First-principles data

Crystal & Symmetry & Case & Method & Remark & Result & experiment \\
\hline
Cd2AuZn3 & R-3m & +2% biaxial strain in the (0001) plane, other dimensions held & r2SCAN & - & average DOS within approximately ±0.2 eV of the Fermi level 0.245 states/eV per atom; mean in-plane stress (negative in compression) 3.307 GPa & - \\
Ag$_3$Sn$_2$Sb & P4/mmm & - & HSE06 & - & average DOS within approximately ±0.2 eV of the Fermi level 0.307 states/eV per atom & - \\
Zr$_2$Rh & I4/mmm & - & BEEF-vdW & - & average DOS within approximately ±0.2 eV of the Fermi level 0.807 states/eV per atom; average v$_F$ 3.379 10⁵ m/s & - \\
MgCu$_8$ & I4/mmm & - & HSE06 & - & average DOS within approximately ±0.2 eV of the Fermi level 0.241 states/eV per atom & - \\
In2PSb & P-4m2 & at 6 GPa & HSE06 & - & average DOS within approximately ±0.2 eV of the Fermi level 0.324 states/eV per atom; average v$_F$ 11.62 10⁵ m/s & - \\
La2PdCuO6 & R-3 & +3% biaxial strain in the (0001) plane & WC & - & average DOS within approximately ±0.2 eV of the Fermi level 0.539 states/eV per atom & - \\
TiCrN & P4/nmm & - & SCAN & - & average DOS within approximately ±0.2 eV of the Fermi level 0.574 states/eV per atom & - \\
CuTl5 & P4/mmm & - & optB88-vdW & - & average DOS within approximately ±0.2 eV of the Fermi level 0.522 states/eV per atom & - \\
Ni3Fe & Pmmn & -3% biaxial strain in the (001) plane & r2SCAN & - & average DOS within approximately ±0.2 eV of the Fermi level 0.632 states/eV per atom; spin polarization near the Fermi level -58.19 %; max. atomic spin moment m$_s$ 3.017 μ_B & unstrained Ni3Fe (Cu3Au type (L1_2), Pm-3m): ordered moment = 2.97 μB (for Fe, 298 K, neutron diffraction and magnetization) \\
Fe$_2$Pt & P$\bar{3}$m1 & at a pressure of 20 GPa & PBEsol+SOC & - & average DOS within approximately ±0.2 eV of the Fermi level 1.170 states/eV per atom; max. atomic spin moment m$_s$ 2.656 μ_B; largest absolute orbital contribution to an atom's magnetic moment 0.090 μ_B & - \\
BaCo$_2$Ge$_2$ & I4/mmm & - & LDA & - & average DOS within approximately ±0.2 eV of the Fermi level 0.411 states/eV per atom & - \\
ordered Sc$_3$Mg$_{0.5}$Zn$_{0.5}$O & Fm$\bar{3}$m & ε$_{biax}$ = -0.8% in the (110) plane & r2SCAN & - & average DOS within approximately ±0.2 eV of the Fermi level 0.474 states/eV per atom; energy relative to the unstrained structure 1.556 meV/atom; mean in-plane stress (negative in compression) -1.868 GPa & - \\
Cu2Zn2SSe3 & Cmmm & - & r2SCAN-L & - & average DOS within approximately ±0.2 eV of the Fermi level 0.364 states/eV per atom & - \\
SrRu$_2$Sn$_2$ & I4/mmm & - & r2SCAN & - & average DOS within approximately ±0.2 eV of the Fermi level 0.399 states/eV per atom & - \\
PtCdIn & P4/nmm & - & r2SCAN-L & - & average DOS within approximately ±0.2 eV of the Fermi level 0.436 states/eV per atom & - \\
Lu$_3$GaO & Pm$\bar{3}$m & - & LDA & - & average DOS within approximately ±0.2 eV of the Fermi level 0.566 states/eV per atom & - \\
SrPtGe$_3$ & I4mm & ε$_{biax}$ = -1.5% in the (001) plane & PBEsol & - & average DOS within approximately ±0.2 eV of the Fermi level 0.314 states/eV per atom; energy relative to the unstrained structure 3.291 meV/atom; mean in-plane stress (negative in compression) -1.774 GPa & - \\
AuAg$_4$In & Cmmm & - & HSE06 & - & average DOS within approximately ±0.2 eV of the Fermi level 0.248 states/eV per atom & - \\
CoPd2Pt4 & R3m & - & PBEsol & - & average DOS within approximately ±0.2 eV of the Fermi level 1.433 states/eV per atom; spin polarization near the Fermi level -12.57 %; max. atomic spin moment m$_s$ 1.970 μ_B & - \\
Hf$_3$PbO & Cmcm & - & PBEsol & - & average DOS within approximately ±0.2 eV of the Fermi level 0.569 states/eV per atom & - \\
VTa$_2$NiSi$_4$ & Pmm2 & at a pressure of 3 GPa & PBEsol & - & average DOS within approximately ±0.2 eV of the Fermi level 0.393 states/eV per atom & - \\
RhCo3 & P-6m2 & - & PBEsol+SOC & - & average DOS within approximately ±0.2 eV of the Fermi level 1.112 states/eV per atom; max. atomic spin moment m$_s$ 1.735 μ_B; largest absolute orbital contribution to an atom's magnetic moment 0.086 μ_B & - \\
CoNi$_3$Ge$_2$ & P4mm & ε$_{biax}$ = +2.4% in the (001) plane & WC & - & average DOS within approximately ±0.2 eV of the Fermi level 0.737 states/eV per atom & - \\
RuRhNiAg & Cmm2 & - & HSE06 & - & average DOS within approximately ±0.2 eV of the Fermi level 0.737 states/eV per atom; average v$_F$ 4.983 10⁵ m/s & - \\
HfMn$_2$As$_2$ & I4/mmm & - & HSE06 & - & average DOS within approximately ±0.2 eV of the Fermi level 0.439 states/eV per atom & - \\
SrPdCuZn & R3m & in the SrNiCuZn lattice & PBEsol & - & average DOS within approximately ±0.2 eV of the Fermi level 0.393 states/eV per atom; average v$_F$ 6.392 10⁵ m/s & - \\
Mn2CoGe & P4/mmm & +3% biaxial strain in the (001) plane, other dimensions held & PBEsol+SOC & - & average DOS within approximately ±0.2 eV of the Fermi level 0.894 states/eV per atom; max. atomic spin moment m$_s$ 2.333 μ_B; largest absolute orbital contribution to an atom's magnetic moment 0.063 μ_B & - \\
NaCl-type InAs & - & - & LDA (VWN) & - & average DOS within approximately ±0.2 eV of the Fermi level 0.584 states/eV per atom; average v$_F$ 8.429 10⁵ m/s & - \\
BaMoSe$_3$ & P6$_3$/mmc & - & optB88-vdW+SOC & doubtful & average DOS within approximately ±0.2 eV of the Fermi level 0.451 states/eV per atom & - \\
Sc$_5$Sb$_4$Te & I4/m & - & PBEsol & - & average DOS within approximately ±0.2 eV of the Fermi level 0.276 states/eV per atom; G$_{VRH}$ 40.69 GPa; VRH Young's modulus 102.8 GPa; single-crystal elastic constant C11 154.9 GPa; single-crystal elastic constant C12 40.15 GPa; single-crystal elastic constant C13 21.24 GPa & - \\
VRh & Cmmm & -1.5% strain applied along the [010] axis & LDA & - & average DOS within approximately ±0.2 eV of the Fermi level 0.839 states/eV per atom; average v$_F$ 2.639 10⁵ m/s & - \\
RuRhP & F$\bar{4}$3m & - & LDA & - & average DOS within approximately ±0.2 eV of the Fermi level 0.939 states/eV per atom; average v$_F$ 4.799 10⁵ m/s & - \\